CaLaCoN$_{2}$ (space group Pnma, orthorhombic) by r²SCAN => bulk elastic modulus 98 GPa
RbRh$_{5}$S$_{8}$ (space group C2/m, monoclinic), temperature: 600, bands: hse06, carriers: holes, doping: 19 by perturbation theory (r²SCAN) => high-frequency dielectric constant ε$_{∞}$ used in the AMSET calculation 14.8